Computed values

HSE06+D3 predicts that CdGaSbTe (R3m, No. 160) has an E_f of -0.28 eV per atom.
DFT (r2SCAN) predicts that HfNb2O7 (Pa-3) has a V/N of 19.4 Å³/atom.
AMSET without the carriers' screening of phonons (r2SCAN's bands fitted to HSE06's, with spin-orbit coupling) gives SrZnOSe (P63mc, No. 186) an AMSET-calculated hole mobility μh at 600 K of 7 cm²/(V s), a maximum p-type power factor at 600 K from AMSET of 4.0 μW/(cm K²), a Seebeck coefficient calculated with AMSET at 600 K and a hole concentration of 10¹⁹ cm⁻³ of 355 μV K⁻¹, a p-type zT_max at 600 K for an assumed κ_lat of 0.16, an AMSET hole mobility along the second-best axis at 600 K of 10 cm²/(V s) and a Fröhlich scattering rate for holes in the pristine material at 600 K of 314.8 per ps.
DFT (r2SCAN) predicts that Hf3InN (Pm-3m, No. 221) has a ρ_calc of 12.50 g/cm^3, an energy above the convex hull of competing phases of 165 meV/atom, a cohesive energy per atom of 6.05 eV per atom and a N(EF) of 0.57 per eV per atom.
DFT (r2SCAN) gives AgCd2AlS4 (I-42m, No. 121) an E_f of -0.86 eV per atom.
DFT (r2SCAN) predicts that LiLa3MnO7 (P21/m, No. 11) has a ρ_calc of 6.60 g/cm^3, an energy above the convex hull of competing phases of -34 meV/atom and a cohesive energy per atom of 6.22 eV per atom.
DFT (r2SCAN) predicts that the SrMnAsF(102) surface (P4/nmm, No. 129) has an ionization energy of 3.42 eV.
anisotropic Eliashberg theory in r2SCAN gives YMg2In3 (P4/mmm, No. 123) (spin-orbit: if heavy) a Tc (anisotropic Eliashberg, r2SCAN, any SOC correction included) of 0.2 K.
DFT (r2SCAN) gives Zr4InN2 (P63/mmc, No. 194) a V/N of 17.1 Å³/atom.
r2SCAN+rVV10 gives the Hf4AlSi(112) surface (I422, No. 97) a vacuum work function of 3.69 eV.
r2SCAN+D4 predicts that Ge3Te4 (R-3m, No. 166) (remark: without scattering by electrons; metallic, and in good metals electrons carry most of the heat; the lattice part leaves out scattering by electrons, so may be too high) has a r²SCAN Wiedemann-Franz electronic thermal conductivity κel at 300 K of 10.00 W m⁻¹ K⁻¹, a BTE-calculated LTC along the a axis at 300 K using r2SCAN of 2.30 W m⁻¹ K⁻¹, a lattice contribution to the thermal conductivity along b at 300 K (Boltzmann transport, r2SCAN meta-GGA) of 2.30 W m⁻¹ K⁻¹, a κph ∥ c (300 K, BTE, r2SCAN) of 0.49 W m⁻¹ K⁻¹, a r2SCAN-BTE orientationally averaged lattice thermal conductivity at 300 K in the isotopically pure limit of 1.71 W m⁻¹ K⁻¹ and a lattice thermal conductivity along the most conductive direction at 300 K (dispersion-corrected r2SCAN) of 2.3 W m⁻¹ K⁻¹.
r2SCAN+rVV10 gives the GeSb3Te6(20-3) surface (P21/m, No. 11) a vacuum work function of 4.92 eV.